Computed values

According to LAK, cubic sodium tungstate has a calculated energy gap of 5.8 eV. At the HISS level, alpha-BaZn2As2 in Pnma (on the r2SCAN structure) shows a calculated E_g^dir of 0.97 eV.